Formula, Space group, System, Functional, Remark, Result, expt.
Ag4Cu5, -, "(001) film, about 12 Å thick ({531} on the underlying cubic axes)", DFT-PBEsol, -, vacuum work function 4.3 eV, -
tetragonal Ti2Pt2In, No. 127, -, OFR2, doubtful: it includes the strain energy of another functional's geometry, enthalpy of formation -0.8 eV atom⁻¹, -
chalcopyrite copper indium ditelluride, -, -, DFT-r2SCAN, -, enthalpy of formation -0.4 eV atom⁻¹, formation enthalpy -107.1 kJ/mol
tetragonal Pt2CuAl, No. 123, -, DFT-r2SCAN, -, lattice parameter along the a axis 3.970 Å; c-axis length 3.494 Å; ρ 14.50 g/cm3; average nearest-neighbor distance 2.644 Å; average distance d_avg from Pt to the 12 nearest atoms 2.698 Å, -
CuAl2-type dichromium boride, -, "substitutional Te impurity at the B site, 1 in 8", DFT-r2SCAN, doubtful, substitution energy E_sub 6.9 eV, -
tetragonal Sc4SiSe3 (100) surface, No. 139, 10.8 Å film, DFT-HSE06, doubtful: it includes the strain energy of another functional's geometry, surface energy σ 0.6 J m-2, -
MgY2CoC, P4/mmm, -, DFT-r2SCAN, -, average DOS within approximately ±0.4 eV of the Fermi level 0.553 states/eV per atom, -
La2Ru2Ga2C, -, "(100) film, about 13 Å thick (on the ordered crystal's own axes), with Si for the outermost Ga", DFT-r2SCAN, -, vacuum work function 3.7 eV, -
tetragonal Ni2ZrGe2 (100) surface, No. 139, 7.6 Å film, HSE12s, -, vacuum work function 4.5 eV, -
tetragonal ScPt2Zn, No. 139, -, HSE03, -, average DOS within approximately ±0.4 eV of the Fermi level 0.265 states/eV per atom, -
rhombohedral GeSi7C7Sn, No. 160, -, GFN1-xTB (tight binding), -, average DOS within approximately ±0.4 eV of the Fermi level 0.063 states/eV per atom, -
monoclinic SrCuMnTe3 (001) surface, No. 11, 9.0 Å film, DFT (LDA), doubtful: it includes the strain energy of another functional's geometry, surface energy σ 0.5 J m-2, -